Li3Bi (space group P63/mmc) | PET-OMat-S (machine-learned potential) | atomic volume 21.2 Å³ per atom
Li2TaNbO6 (space group R-3), -2% biaxial strain in the (0001) plane | DFT (PBEsol) | unit-cell parameter a 5.058 angstrom | length of lattice vector c 13.93 angstrom | ρ$_{calc}$ 6.194 g/cm³ | mean nearest-neighbour distance 1.946 angstrom | shortest Ta–neighbor distance in the first coordination shell 1.978 angstrom | maximum first-shell bond length around tantalum 1.978 angstrom
TiNiCuAl (space group P4mm) | DFT (PBE) | electronic DOS in a window of about ±0.2 eV centered on the Fermi energy 0.800 states/eV per atom | Fermi velocity averaged over the Fermi surface 3.582 10⁵ m/s | spin polarisation of the electronic states near the Fermi level 16.04 % | maximum local spin moment 0.440 μB | intraband plasma frequency ω$_p$ (isotropic average) 5.213 eV | bare in-plane plasma frequency ω$_p$,ab 5.604 eV
YSiGeNbO$_8$ (space group I$\bar{4}$m2) | HSE06 hybrid DFT | computed minimum direct band gap 4.877 eV
Bi$_2$InSbTe$_6$, isolated sheet, +1.5% equibiaxial in-plane strain | DFT (PBE) | computed band gap 0.43 eV
Hf$_2$NbN$_2$ (space group R3m) | DFT (PBE) | electronic DOS in a window of about ±0.2 eV centered on the Fermi energy 0.371 states/eV per atom
Ga3AlN4 (space group P3m1), -2.25% uniaxial strain along [0001], other dimensions held | DFT (PBE) | computed band gap 2.34 eV [measured: Al0.25Ga0.75N (alloy): optical gap 4.2 eV (film, nanostructure, 10 K, approximate absorption edge, waveguide layer in GaN quantum dot heterostructure, photoluminescence excitation)]
Sc$_2$In$_3$B$_3$N$_8$ (space group Pm) | MACE-MPA-0 (machine-learned potential) | atomic volume 11.4 Å³ per atom
Ga$_2$AlInO$_6$ (space group R3), external pressure of 6 GPa | DFT (PBEsol) | computed band gap 2.84 eV
CaHfTa$_2$O$_8$ (space group P2), uniaxial strain ∥ [001]: -2.4%, transverse dimensions constant | DFT (PBE) | mean nearest-neighbour distance 1.973 angstrom | shortest Ta–neighbor distance in the first coordination shell 1.890 angstrom | maximum first-shell bond length around tantalum 2.062 angstrom
Ca$_2$ZrGeO$_6$ (space group Amm2) | PBE0@PBE | computed band gap 5.37 eV
Ga$_4$AlSbAs$_4$ (space group I$\bar{4}$m2) | PBE+D3 | ΔH$_f$ -0.34 eV per atom